* gas-phase ligand exchange Ru(Me-amd)2(CO)2 + SiH(CH3)3 → RuH(Me-amd)(CO)2 + Si(CH3)3(N(C(CH3)(NCH3))(CH3)), Me-amd: N,N'-dimethylacetamidinate: ωB97X-D3(BJ) length of the first reactant's ruthenium–nitrogen bond undergoing reaction 2.09 Å, MBO of the reacting Ru–N bond in reactant 1 1.02, Hirshfeld charge of Ru in the first reactant 0.42 e, separation between the Si and H atoms of the second reactant's reacting bond 1.49 Å, MBO of the reacting Si–H bond in reactant 2 0.94, charge on the silicon centre in the second reactant by Hirshfeld partitioning 0.36 e